Simulation summary

| Compound | System | Functional | Remark | Result |
|---|---|---|---|---|
| S-substituted reconstructed clean monoclinic HfO$_2$(001), with 0.9 S per nm² on O sites | recoil ejection of Hf from the surface, kick along the outward normal to the Hf atom, which has 5 Hf-O and 1 Hf-S bonds to the surface and lies 0.88 Å below the highest atom, 1.06 nm² cell at 0 K, one trajectory after a recoil of 15.38 eV, the departing fragment being the kicked atoms with any ligands that hung on them, less any that have broken away | r2SCAN molecular dynamics | may be off, as the trajectory didn't conserve energy well | normal kinetic energy of the departing fragment at 14.25 fs 13.68 eV; normal kinetic energy of the departing fragment at 26.31 fs 11.75 eV; normal kinetic energy of the departing fragment at 42.06 fs 9.76 eV; normal kinetic energy of the departing fragment at 59.28 fs 8.18 eV; normal kinetic energy of the departing fragment at 74.28 fs 6.00 eV; normal kinetic energy of the departing fragment at 100.18 fs 3.06 eV |
| CH$_2$CH$_2$N(CH$_2$)CH$_2$* → CH$_2$CH$_2$NCH$_2$* + CH$_2$* on Al-terminated Ni$_2$Al$_3$(10$\bar{1}$1) | - | harmonic transition-state theory on r2SCAN+rVV10//rev-vdW-DF2 | the same calculation in rev-vdW-DF2 missed its lab check on barriers | 200 °C forward rate constant, log10(k/s⁻¹) -3.2; 300 °C forward rate constant, log10(k/s⁻¹) -0.1; 400 °C forward rate constant, log10(k/s⁻¹) 2.0; log10 k$_b$ (s⁻¹ per site, unit coverages) at 300 °C -6.7 |